Calculated properties

Calculations on intermetallic Pd4Au3Ag2In3 in P-3m1 with PET-OMat-S (machine-learned potential) yield a ΔE_f of -0.3 eV per atom.

With DFT-PBE, we obtain for RuCoSi4 in P4/mmm (at 16 GPa) an average DOS within approximately ±0.2 eV of the Fermi level of 0.368 states/eV per atom.

With DFT (LDA), we obtain for A15 trivanadium silicide an average DOS within approximately ±0.2 eV of the Fermi level of 1.522 states/eV per atom.

With PET-OMat-S (machine-learned potential), we obtain for intermetallic PtCoNi6 in P4/mmm a mean atomic volume of 11 Å3/atom.

Calculations on intermetallic WGa2 in P6_3/mmc with DFT-PBEsol yield a ΔE_f of 0.6 eV per atom.

Calculations on MoGeNi in I4mm with LAK yield an average DOS within approximately ±0.2 eV of the Fermi level of 0.489 states/eV per atom and a ⟨v_F⟩ of 3.463 10⁵ m/s.

With SevenNet-0 (machine-learned potential), we obtain for Ta2O5 (tantalum pentoxide) in Pmm2 (under +1.5% shear between [100] and [001]) (remark: doubtful) an energy difference ΔE with respect to the unstrained lattice of 0.449 meV per atom and a stress in shear of 1.021 GPa.

Calculations on Ca2FeSbO6 in P2_1/m (at a pressure of 3 GPa) with DFT-PBE (remark: not the ground state) yield a mean atomic volume of 12 Å3/atom.

With DFT (LDA), we obtain for intermetallic Fe4Co3Pd in Im-3m (ε_[111] = +3%, uniaxial) a lattice parameter along the a axis of 5.674 Å, a density ρ of 9.220 g/cm^3, an average nearest-neighbor distance of 2.436 Å, a shortest Fe–X distance (X in the first shell) of 2.436 Å, a longest center-to-vertex distance in the Fe coordination polyhedron of 2.517 Å and an average strain perpendicular to the loading direction of -0.746 %.

With PBEsol+U, we obtain for TiGeO4 in F-43m (remark: doubtful) a conduction-band effective mass of 1.97 m_0.

Calculations on C15 SrPd2 with DFT-PBEsol yield an average DOS within approximately ±0.2 eV of the Fermi level of 0.488 states/eV per atom.

Calculations on the zinc thallium gallium oxide ZnTlGaO4 in R3m (ε_[11-20] = +1%, uniaxial) with vdW-DF-cx (remark: doubtful) yield a hole effective mass (harmonic mean over directions) of 1.944 m_0.

With HSE06@PBE, we obtain for Ta3NbN4O4 in Cm ((001) plane strained biaxially by +1%) a calculated minimum direct band gap of 3.563 eV.

With PET-OMAD-S+D3(BJ) (machine-learned potential), we obtain for BiSbTe3 in R-3m (ε_[1-100] = +1.5%, uniaxial) an energy difference ΔE with respect to the unstrained lattice of 0.594 meV per atom and a stress along the uniaxial loading direction (positive for tension) of 0.421 GPa.

With MACE-MPA-0 (machine-learned potential), we obtain for In2Ga2P3Sb in Amm2 ((010) plane strained biaxially by +3%) an energy difference ΔE with respect to the unstrained lattice of 15.97 meV per atom and a mean biaxial stress (tension positive) of 3.248 GPa.

With DFT (r2SCAN), we obtain for HfTaNbZrO8 in Cmm2 (+2% uniaxial strain along [100]) a mean atomic volume of 12 Å3/atom.